First-principles data

Cu (Fm-3m), Ag-C pair (Ag on Cu's site and interstitial C), 108-site supercell, 2.16 Å apart, sharing 4 host neighbours, C beside 5 Cu by RPBE on rescaled r2SCAN geometries (remark: not checked against measurements) => pair binding energy (positive when binding is favorable) -0.398 eV